Q: What does optB88-vdW//rev-vdW-DF2 give for the bond-breaking step that turns adsorbed CH₂CHCH into adsorbed CHCHCH plus hydrogen adatom on Al/Rh-terminated RhAl(110) (remark: the same calculation in rev-vdW-DF2 missed its lab check)?
A: The activation energy from the adsorbed reactant is 0.58 eV.

Task: estimate the r2SCAN+rVV10 result for a shorted capacitor of wurtzite Al0.75Sc0.25N (0001) between Ta-ended TaC(111) electrodes (8 cation planes thick, ordered alloy with zigzag chains of the rarer cation, rock-salt TaC strained to fit the film, abrupt single-domain model, planes counted from the interface that the polarization points away from) (remark: not checked against measurements).
Answer: layer-averaged cation Bader charge (cation layer 7) 2.26 e and layer-averaged cation Bader charge (cation layer 8) 1.73 e